Computed values

When InAlO3 in P63/mmc is calculated with derived from the RPA on the volume (on r2SCAN's orbitals), the ρ_RPA is 5.77 g/cc.
We ran derived from the RPA on the volume (on r2SCAN's orbitals) on alpha-scandium oxyhydroxide and found that its ρ_RPA is 3.256 g/cc. In the lab, ScO(OH) (orthorhombic, Cmcm) shows a density of 3020 kg/m³.
When beryllium silicate (Be2SiO4) in R-3, rhombohedral is calculated with derived from the RPA on the volume (on r2SCAN's orbitals), the ρ_RPA is 2.963 g/cc. Experimentally, it has a density of 2.96 g/cm³ (phenacite, 298 K, X-ray diffraction).
When Be2PN3 in Cmc21, orthorhombic is calculated with derived from the RPA on the volume (on r2SCAN's orbitals), the ρ_RPA is 3.224 g/cc.
When rubidium tungstate (Rb2WO4) in C2/m, monoclinic is calculated with derived from the RPA on the volume (on r2SCAN's orbitals), the ρ_RPA is 5.02 g/cc.
We ran derived from the RPA on the volume (on r2SCAN's orbitals) on AgPd2Se3 in P-3m1 and found that its ρ_RPA is 7.65 g/cc.
When SrYScTe4 in P2/m, monoclinic is calculated with derived from the RPA on the volume (on r2SCAN's orbitals), the ρ_RPA is 5.12 g/cc.
We ran derived from the RPA on the volume (on r2SCAN's orbitals) on AgInTeSe in Cc and found that its ρ_RPA is 5.85 g/cc.
We ran derived from the RPA on the volume (on r2SCAN's orbitals) on aluminum tetraoxycarbide (Al4CO4) in Cmc21, orthorhombic and found that its ρ_RPA is 2.705 g/cc.
When MoNi9Ga2 in P4/mmm is calculated with derived from the RPA on the volume (on r2SCAN's orbitals), the ρ_RPA is 9.15 g/cc.
We ran derived from the RPA on the volume (on r2SCAN's orbitals) on Sr3In(BO3)3 in R-3, rhombohedral and found that its ρ_RPA is 4.69 g/cc.
When chondrodite (Mg5Si2O8F2) is calculated with derived from the RPA on the volume (on r2SCAN's orbitals), the ρ_RPA is 3.204 g/cc. Measurements on it find a density of 3.136 g/cm³ (chondrodite, 298 K, X-ray diffraction).
When sulvanite-type copper tantalum telluride is calculated with derived from the RPA on the volume (on r2SCAN's orbitals), the ρ_RPA is 7.02 g/cc.
We ran derived from the RPA on the volume (on r2SCAN's orbitals) on Cs2ZrSe3 in Cmcm, orthorhombic and found that its ρ_RPA is 4.47 g/cc.
We ran derived from the RPA on the volume (on r2SCAN's orbitals) on Mg3SiO4F2 in Pnma and found that its ρ_RPA is 3.199 g/cc. Experimentally, Mg3SiO4F2 (Pnma) has a density of 3.194 g/cm³ (norbergite, 298 K, X-ray diffraction).